DFT results

| crystal | case | functional | remark | ΔE<sub>B</sub>(Ga 2p) with respect to the pristine-film Ga average [eV] |
|---|---|---|---|---|
| InGaZnO<sub>4</sub> with an amorphous structure | Ga atom (neighbours O at 1.95, 1.97, 2.05, 2.07 and 2.07 Å; H at 1.70 Å; nearest metal Ga at 3.02 Å; 1.7 Å from the defect) at interstitial H (charge -1; as H on metal; nearest metals Ga at 1.7 Å, Zn at 1.8 Å, Ga at 2.9 Å, Zn at 2.9 Å and Ga at 3.2 Å) | LAK ΔSCF on r2SCAN geometries | not checked against measurements; a learned potential made the glass; usually not the lowest form at this charge; without the cell's charged background, about 0.2 eV higher per unit of positive charge | -0.28 |
| Ga<sub>2</sub>O<sub>3</sub> with an amorphous structure | Ga atom (neighbours O at 1.85, 1.85 and 1.92 Å; H at 1.54 Å; nearest metal Ga at 2.97 Å; 1.54 Å from the defect) at interstitial H (charge -1; as H on metal; nearest metals Ga at 1.5 Å, Ga at 2.7 Å, Ga at 2.9 Å, Ga at 3.1 Å and Ga at 3.4 Å) | LAK ΔSCF on r2SCAN geometries | not checked against measurements; a learned potential made the glass; usually not the lowest form at this charge; without the cell's charged background, about 0.2 eV higher per unit of positive charge | -0.42 |